At the scalar-relativistic PBE0 level, the helium–rhenium neutral-atom pair in isolation (lowest-lying state found, classical elastic scattering, repulsive part of the interaction, vs. relative kinetic energy) (remark: not checked against measurements) shows a σMT(E = 100 eV) of 1.72 Å², a σMT(E = 300 eV) of 0.907 Å², a σMT(E = 1000 eV) of 0.392 Å² and a σMT(E = 3000 eV) of 0.157 Å².
At the scalar-relativistic MP2 level, the molybdenum–platinum neutral-atom pair in isolation (lowest-lying state found, classical elastic scattering, repulsive part of the interaction, vs. relative kinetic energy) (remark: not checked against measurements; far from CCSD(T), as second order isn't enough) shows a σMT(E = 100 eV) of 4.92 Å², a σMT(E = 300 eV) of 3.34 Å², a σMT(E = 1000 eV) of 1.99 Å² and a σMT(E = 3000 eV) of 1.12 Å².
According to scalar-relativistic LDA, the manganese–silver neutral-atom pair in isolation (lowest-lying state found, classical elastic scattering, repulsive part of the interaction, vs. relative kinetic energy) (remark: not checked against measurements) has a σMT(E = 100 eV) of 4.02 Å², a σMT(E = 300 eV) of 2.49 Å², a σMT(E = 1000 eV) of 1.38 Å² and a σMT(E = 3000 eV) of 0.742 Å².
According to scalar-relativistic CCSD(T), an isolated pair of neutral Be and O atoms (lowest electronic state found, classical scattering by the repulsive part of the potential, by centre-of-mass energy) (remark: not checked against measurements) has a σMT(E = 100 eV) of 1.09 Å², a σMT(E = 300 eV) of 0.461 Å² and a σMT(E = 1000 eV) of 0.160 Å².